Calculations on monoclinic SnSiO4 (space group P21/c) (+2.4% biaxial strain in the (001) plane) with GLLB-SC yield a calculated direct band gap of 4.189 eV. Calculations on TiWAl2Ru2 (space group Imm2) with RPBE (remark: doubtful: it includes the strain energy of another functional's geometry) yield a ΔHf of -0.23 eV per atom.